Calculated properties

We ran r2SCAN+rVV10 on AgHgCl4 (space group P21/c) and found that its formation enthalpy is -0.69 eV atom⁻¹. We ran DFT-r2SCAN on Zr4Nb2Ga3C3 (space group C2/c) and found that its formation enthalpy is -0.79 eV atom⁻¹. When B2 Fe1 W2 (space group P4/mbm, tetragonal) is calculated with DFT-r2SCAN, the formation enthalpy is -0.38 eV atom⁻¹. When C10H18N2O7Zn (space group P-1, triclinic) is calculated with r2SCAN+rVV10, the formation enthalpy is -0.58 eV atom⁻¹. We ran r2SCAN+U+rVV10 on Cl4 K1 Mn1 Na1 (space group P21/m, monoclinic) and found that its formation enthalpy is -1.89 eV atom⁻¹. When Ge3 Ir2 Sr3 (space group Cmcm, orthorhombic) is calculated with DFT-r2SCAN, the formation enthalpy is -0.63 eV atom⁻¹. When Cl6 Li1 Nb2 (space group C2/m, monoclinic) is calculated with r2SCAN+rVV10, the formation enthalpy is -1.72 eV atom⁻¹. We ran DFT-r2SCAN on In1 N2 Sn1 Y4 (space group P-6m2, hexagonal) and found that its formation enthalpy is -1.25 eV atom⁻¹. When Ir8 Sc1 Y3 (space group R3m, rhombohedral) is calculated with DFT-r2SCAN, the formation enthalpy is -0.85 eV atom⁻¹. We ran DFT-r2SCAN on Au4 In4 Sr1 (space group P42/nmc, tetragonal) and found that its formation enthalpy is -0.44 eV atom⁻¹. We ran DFT-r2SCAN on PuZrH4 (space group P4/mmm) and found that its formation enthalpy is -0.60 eV atom⁻¹. When Am5 O12 Ta2 (space group C2/m, monoclinic) is calculated with DFT-r2SCAN, the formation enthalpy is -3.22 eV atom⁻¹.